wurtzite zinc(II) oxide (P63mc), nitrogen–vacancy defect pair (N_O–V_Zn), spin magnetic moments of 1 and 2 μB in charge states +2 and +1, respectively
functional: DD-r2SCAN
remark: one charge is never the lowest (negative U); the same atoms are lower as another defect; it has rearranged away from the named sites; one vibration describes it poorly; such values missed their lab check
effective phonon energy (charge +2, along the +2/+1 configuration coordinate): 61 meV
effective phonon energy (charge +1, along the +2/+1 configuration coordinate): 25 meV

diamond-cubic Ge (Fd-3m), N on Ge's site next to Sn on Ge's site, net spin 1 μB at charge 0 and 0 μB at charge -1
functional: HISS
remark: one vibration describes it poorly; from an extrapolated curve; such barriers missed their lab check, and real ones can be far lower
classical capture barrier from the configuration-coordinate curves (hole capture at charge -1): 0.03 eV

NH2/NH-terminated β-Si3N4(10-10) (4.5 NH2/nm², 4.5 NH/nm²), etch step (*N)2Si(OH)2 + H2O(g) → (*N)Si(OH)3 + *NH (H2O breaking the Si-N back bond, with a neighbouring group of the surface as the proton's relay; once the site has reacted with 1 H2O), supercell cross-section 1.32 nm²
functional: rev-vdW-DF2//r2SCAN+rVV10
remark: r2SCAN+rVV10 missed its lab check on barriers
activation barrier (from the adsorbed state): 1.88 eV
transition-state energy (relative to the separated reactants): 1.25 eV
reverse barrier: 1.44 eV

(110) face of bare tantalum, ordered monolayer of the alcohol C8H18O (R-OH → RO* + ½ H2, R = octyl), Γ = 5.21 molecules nm⁻², 2/cell
functional: rev-vdW-DF2
remark: this kind of calculation missed its lab check
monolayer thickness (from the uncoated surface's top atom to the molecules', not counting H): 10.7 Å

wurtzite GaN with Mg on 16.7% of the cation sites and Sn on 16.7% of the cation sites, stress-free, one quasi-random Ga32Mg8Sn8N48 cell, lowest unconstrained path found for polarization reversal in 48 formula units
functional: PBEsol
remark: not checked against measurements
switching barrier: 96.5 meV per formula unit

antipolar orthorhombic (Pbca) Hf0.5Zr0.5O2 with Sc on 6.25% of the cation sites and Cl on 3.12% of the anion sites, stress-free, one quasi-random Hf15Zr15Sc2O62Cl2 cell
functional: HSE06 on r2SCAN+rVV10 geometries
remark: not checked against measurements
calculated band gap (counting any defect levels): 5.49 eV

a-Si:H (10% H, H12Si108 cell), reaction Si-Si + H2S → Si-SH + H-Si of one molecule with one Si-Si bond, at one 2.35 Å bond selected for its low-energy transition state, attacked Si coordinated to 4 Si, leaving Si to 4 Si at 99°, 104° and 119° to that bond
functional: r2SCAN+rVV10
remark: a learned potential made the glass; other bonds change too; some cells of the glass have a lower form
zero-point correction to the reaction energy (from the free gas and the empty glass): 0.05 eV

the gas-phase protolysis ReF6 + (CH3)3CNH2 → Re((CH3)3CNH)F5 + HF
functional: ωB97X-D3(BJ)
Re-F distance (reacting bond in the first reactant): 1.82 Å
Re-F Mayer bond order (reacting bond in the first reactant): 1.07
Hirshfeld charge on the Re in the first reactant: 0.92 e
H-N distance (reacting bond in the second reactant): 1.02 Å
H-N Mayer bond order (reacting bond in the second reactant): 0.99

bixbyite In2O3 (Ia-3), Ir on In's site, on the In site with 6 O neighbours at a mean 2.18 Å, net spin 2 μB at charge +2 and 1 μB at charge +1
functional: HSE06
remark: the host also self-traps holes; from an extrapolated curve; such barriers missed their lab check, and real ones can be far lower
classical capture barrier from the configuration-coordinate curves (hole capture at charge +1): 0.09 eV

amorphous indium gallium zinc oxide with an atomic ratio of In:Ga:Zn = 1:3:2, O atom (neighbours Ga at 1.94 Å (which has 4 O), Zn at 1.98 Å (4 O), Ga at 1.99 Å (6 O); 2.19 Å from the defect) at an O vacancy (charge 0; the missing O was bonded to 3 Ga; nearest metals Ga at 1.6 Å, Ga at 2.5 Å, Zn at 2.6 Å, Ga at 2.6 Å and Ga at 3.3 Å)
functional: r2SCAN with half a core hole
remark: such values missed their lab check; a learned potential made the glass
shift of the onset of the O K-edge absorption (relative to the same atom without the defect): 0.15 eV
shift of the centroid of the O K-edge absorption (relative to the same atom without the defect): 0.05 eV

ζ-niobia, fluorine interstitial (F_i)
functional: r2SCAN
remark: the spin is unsure; a lower state may be missing; the guest may have taken a host atom's site
unpaired electrons (charge +4): 1
unpaired electrons (charge +3): 2
unpaired electrons (charge +2): 1
unpaired electrons (charge +1): 0.0
local moment on the F atom (charge +4, in its PAW sphere): 0.01 μB
local moment on the F atom (charge +3, in its PAW sphere): 0.00 μB

hexagonal lanthanum(III) oxide, aluminum–hydrogen defect pair (Al_La–H_i), charge +1, C1 but nearly Cs symmetry, local vibrational mode: the 6th highest of 7
functional: r2SCAN
remark: its lab check passed, but had no case like this
harmonic wavenumber: 628 cm-1

H at an interstitial site in amorphous In-W oxide (In:W = 14:1 at. ratio)
functional: HSE06
remark: a learned potential made the glass; not checked against measurements; the RPA puts such levels lower in energy; single trapped electrons weren't searched, and may be lower in hybrids
standard deviation over sites of the transition level (+1/-1, counting only the hydride at -1): 0.17 eV

amorphous indium gallium zinc oxide with an atomic ratio of In:Ga:Zn = 1:1:4, O atom (bonded to 2 Ga and 1 Zn at 1.84 to 1.95 Å), defect-free, melt-quenched sample 5
functional: r2SCAN
remark: such values missed their lab check; a learned potential made the glass; the sign means little, as η is near 1
quadrupole coupling C_Q of ¹⁷O: 5.36 MHz
field-gradient asymmetry η: 0.90

gas-phase reaction HCl + Si(OH)(OSiH3)3 → H2O + SiCl(OSiH3)3, second reactant: a molecular model of a lone silanol; surface modeled: silica
functional: ωB97M-V//ωB97X-D3(BJ)
remark: not checked against measurements
Gibbs energy of reaction at 100 °C and 1 bar: 14.6 kJ/mol
Gibbs energy of reaction at 200 °C and 1 bar: 15.2 kJ/mol
Gibbs energy of reaction at 300 °C and 1 bar: 16.0 kJ/mol
Gibbs energy of reaction at 400 °C and 1 bar: 16.9 kJ/mol

amorphous indium gallium zinc oxide with an atomic ratio of In:Ga:Zn = 3:1:1, Zn atom (bonded to 4 O; 2.90 Å from the defect) at an O vacancy (charge +2; the missing O was bonded to 3 In and 1 Zn; nearest metals In at 2.2 Å, In at 2.4 Å, Zn at 2.7 Å, In at 2.7 Å and Zn at 2.9 Å)
functional: r2SCAN
remark: not checked against measurements; a learned potential made the glass; without the cell's charged background, about 0.2 eV higher per unit of positive charge; with the core hole its sign may differ
initial-state Zn 1s binding-energy shift (relative to its element's mean in the defect-free film): 0.19 eV
initial-state Zn 1s binding-energy shift (relative to the same atom without the defect): 0.05 eV